DFT results

## S filling a single Rh vacancy 0.8 Å beneath the MnP-type RhSi(011) surface with Si termination, indexed with b < a < c, S off-site after relaxation
r2SCAN+rVV10 on rescaled rev-vdW-DF2 geometries results
remark: the same calculation in rev-vdW-DF2 missed its lab check on pure metals
substitution energy (S taken from gaseous H2S minus H2, Rh returned to solid Rh): 1.47 eV
segregation energy (from the like site 3.3 Å deep, negative if this site is favored): -1.59 eV

## interstitial H at the coincidence interface of Al3Sc(111) with Ru(0001), most stable site, one solute atom per 0.87 nm², matched at 3:13 surface cells, rotated by 16.1°, Ru strained by 2.7% and 2.7%
r2SCAN results
remark: an idealized interface, with no sites tried inside the Ru
shortest H-Ru distance from the solute: 1.80 Å
shortest H-Al distance from the solute: 2.12 Å
shortest H-Sc distance from the solute: 2.20 Å
Bader charge of the H solute: -0.39 e
Voronoi volume of the H solute: 8.7 Å³